{"formula": "orthorhombic iron metagermanate", "sg": "Pmma, #51", "xc": "HSE06 hybrid DFT", "remark": "doubtful", "calculated band-gap energy [eV]": 1.12}